[HISS] CuRu2Mo (P4/mmm): electronic density of states near the Fermi level (within about 0.2 eV) = 0.307 states/eV per atom, ⟨vF⟩ = 6.146 10⁵ m/s
[GGA-PBEsol] Zn3PbS2Te2 (R3m): electronic density of states near the Fermi level (within about 0.2 eV) = 0.230 states/eV per atom
[HSE06] Hf4InAl (P-6m2): electronic density of states near the Fermi level (within about 0.2 eV) = 0.734 states/eV per atom
[GGA-PBEsol] CuCo4Nb3 (I4/mmm): electronic density of states near the Fermi level (within about 0.2 eV) = 0.799 states/eV per atom, modulus of rigidity (Hill average) = 81.89 GPa, modulus of elasticity (Hill average) = 219.5 GPa, second-order elastic constant C11 = 291.3 GPa, second-order elastic constant C12 = 189.6 GPa, second-order elastic constant C13 = 196.7 GPa
[HSE06] Ga2NiRh3 (Cmmm): electronic density of states near the Fermi level (within about 0.2 eV) = 0.179 states/eV per atom, degree of spin polarisation around EF = -25.62 %, highest spin magnetic moment among all atomic sites = 1.331 Bohr magnetons
[GGA-PBEsol] GaZn2Ti3 (P4/mmm), -0.75% (001) biaxial strain: electronic density of states near the Fermi level (within about 0.2 eV) = 0.943 states/eV per atom, E_strain = 0.733 meV per atom, average of the two in-plane principal stresses (tension taken as positive) = -1.096 GPa
[HSE06] Hf4Nb4AlIn (Cmmm): electronic density of states near the Fermi level (within about 0.2 eV) = 0.732 states/eV per atom
[AM05] MnCdSe2 (R-3m): electronic density of states near the Fermi level (within about 0.2 eV) = 0.539 states/eV per atom, ⟨vF⟩ = 3.945 10⁵ m/s, degree of spin polarisation around EF = -26.06 %, highest spin magnetic moment among all atomic sites = 2.563 Bohr magnetons
[HSE06] Mo3W2C5 (P-6m2): electronic density of states near the Fermi level (within about 0.2 eV) = 0.131 states/eV per atom
[MS-PBEl] VNbN2 (P3m1), with the lattice vectors of NbAlN2: electronic density of states near the Fermi level (within about 0.2 eV) = 0.589 states/eV per atom, ⟨vF⟩ = 2.874 10⁵ m/s
[HSE06] MoRu3Cu2 (P4/mmm): electronic density of states near the Fermi level (within about 0.2 eV) = 1.029 states/eV per atom
[HSE06] Sc3N2 (P-3m1), +1.5% biaxial strain in (0001), no Poisson relaxation: electronic density of states near the Fermi level (within about 0.2 eV) = 0.265 states/eV per atom, E_strain = 7.613 meV per atom, average of the two in-plane principal stresses (tension taken as positive) = 5.594 GPa
[r²SCAN] InAuSc2 (P4/mmm), at 2 GPa: electronic density of states near the Fermi level (within about 0.2 eV) = 0.666 states/eV per atom
[TPSS] Sn2MgTe3 (P-3m1): electronic density of states near the Fermi level (within about 0.2 eV) = 0.013 states/eV per atom
[r2SCAN+SOC] ZnMoTiHf (P4mm): electronic density of states near the Fermi level (within about 0.2 eV) = 0.870 states/eV per atom, ⟨vF⟩ = 3.433 10⁵ m/s
[r2SCAN+SOC] TaCo2Ni (P4/mmm): electronic density of states near the Fermi level (within about 0.2 eV) = 0.300 states/eV per atom, highest spin magnetic moment among all atomic sites = 0.605 Bohr magnetons, largest single-atom μ_orb (magnitude) = 0.021 Bohr magnetons
[r²SCAN] InHf2O (R3m): electronic density of states near the Fermi level (within about 0.2 eV) = 0.691 states/eV per atom, ⟨vF⟩ = 2.713 10⁵ m/s, intraband plasma frequency ωp (isotropic average) = 3.522 eV, unscreened plasma energy in the basal plane = 3.617 eV, intraband plasma frequency ωp (E ∥ c) = 3.324 eV, ρ0λ averaged over transport directions = 16.80 10⁻¹⁶ Ω m²
[r2SCAN+SOC] Nb3Ta2Ti (P4/mmm), with the lattice vectors of TiTa2Mo3: electronic density of states near the Fermi level (within about 0.2 eV) = 1.433 states/eV per atom
[r²SCAN] Au3Ta2 (P4/nmm): electronic density of states near the Fermi level (within about 0.2 eV) = 0.638 states/eV per atom
[TPSS] NbMo2 (Cmcm), at 6 GPa: electronic density of states near the Fermi level (within about 0.2 eV) = 0.508 states/eV per atom
[LDA] Al3PdZr2 (R-3m), under uniaxial strain of +3% in the [1-100] direction: electronic density of states near the Fermi level (within about 0.2 eV) = 1.002 states/eV per atom
[r2SCAN+rVV10] CoBa2Si (R3m): electronic density of states near the Fermi level (within about 0.2 eV) = 1.107 states/eV per atom, ⟨vF⟩ = 2.324 10⁵ m/s
[HSE06] AlLu3C (Pm-3m), with the lattice vectors of Sc3AlC: electronic density of states near the Fermi level (within about 0.2 eV) = 0.099 states/eV per atom
[rVV10] In2N (R-3m), with the lattice vectors of Sc2N: electronic density of states near the Fermi level (within about 0.2 eV) = 0.283 states/eV per atom